DFT results

compound & case & theory & remark & ¹⁷O quadrupolar coupling constant C_Q [MHz] \\
\hline
low-density non-crystalline InGaZnO4 (mass density 5.24 g/cm³) & O atom (bonded to 3 Ga at 1.85 to 1.89 Å), no defects, quench #8 & LAK on r²SCAN geometries & such values missed their lab check; a learned potential made the glass & 5.34 \\